Compound	Space group	System	Theory	Remark	Result
Ag2AuTlTiS4	P-42m	-	vdW-DF-cx	-	volume per atom 24.7 Å³ per atom
cubic Au1 Ca2 Cu1	Fm-3m	-	SCAN	-	DOS within ~0.2 eV of EF 0.684 states/eV per atom; average Fermi velocity 6.362 10⁵ m/s
monoclinic Ge3 Sr2 Zn1	Cm	-	r2SCAN	doubtful: it relaxed to a cell whose proportions differ from the given one's by over 8%	E_f -0.48 eV atom⁻¹
hexagonal Ag1 Al1 Ti1	P63/mmc	-	PBEsol+SOC	-	DOS within ~0.2 eV of EF 0.967 states/eV per atom
rhombohedral Ga2 Mg3 O6	R3m	-	r2SCAN	-	volume per atom 11.0 Å³ per atom
tetragonal Ag1 Al1 Ta1	P4/nmm	-	PBEsol	without LO-TO splitting	highest Γ-point phonon frequency 264 cm^-1
rhombohedral Mn3 Nb2 Sn1	R-3m	in the unit cell of Nb2Mn3Ge	MACE-MPA-0 (machine-learned potential)	-	lowest Γ-point phonon frequency excluding acoustic modes (imaginary reported as negative) 117.8 cm^-1
hexagonal As2 Au1 Ba2 Hg1	P-6m2	-	r2SCAN	-	E_f -0.91 eV atom⁻¹